HgSnS3 (space group C2221) | DD-RSH-CAM with spin-orbit coupling | calculated excess of the smallest direct bandgap over the fundamental bandgap at the DD-RSH-CAM level: 0.00 eV
Sc4C3 (space group I-43d) | DD-RSH-CAM | calculated excess of the smallest direct bandgap over the fundamental bandgap at the DD-RSH-CAM level: 0.00 eV
Li2Si2O5 (space group Ccc2) | DD-RSH-CAM | calculated excess of the smallest direct bandgap over the fundamental bandgap at the DD-RSH-CAM level: 0.12 eV
Mg3CdTe4 (space group P-43m) | DD-RSH-CAM with spin-orbit coupling | calculated excess of the smallest direct bandgap over the fundamental bandgap at the DD-RSH-CAM level: 0.00 eV
Cu2MgSnSe4 (space group I-4) | DD-RSH-CAM with spin-orbit coupling | calculated excess of the smallest direct bandgap over the fundamental bandgap at the DD-RSH-CAM level: 0.00 eV
Cd2GeSe4 (space group I-4) | DD-RSH-CAM with spin-orbit coupling | calculated excess of the smallest direct bandgap over the fundamental bandgap at the DD-RSH-CAM level: 0.00 eV
MgSnAsP (space group I212121) | DD-RSH-CAM with spin-orbit coupling | calculated excess of the smallest direct bandgap over the fundamental bandgap at the DD-RSH-CAM level: 0.00 eV
MgHgCd2S4 (space group I-42m) | DD-RSH-CAM with spin-orbit coupling | calculated excess of the smallest direct bandgap over the fundamental bandgap at the DD-RSH-CAM level: 0.00 eV
Sr6HfO8 (space group Fm-3m) | DD-RSH-CAM with spin-orbit coupling | calculated excess of the smallest direct bandgap over the fundamental bandgap at the DD-RSH-CAM level: 0.00 eV
Ca4YO(BO3)3 (space group Cm) | DD-RSH-CAM with spin-orbit coupling | calculated excess of the smallest direct bandgap over the fundamental bandgap at the DD-RSH-CAM level: 0.00 eV
CaHgO2 (space group R-3m) | DD-RSH-CAM with spin-orbit coupling | calculated excess of the smallest direct bandgap over the fundamental bandgap at the DD-RSH-CAM level: 0.44 eV
ScGaO3 (space group P63cm) | DD-RSH-CAM with spin-orbit coupling | calculated excess of the smallest direct bandgap over the fundamental bandgap at the DD-RSH-CAM level: 0.14 eV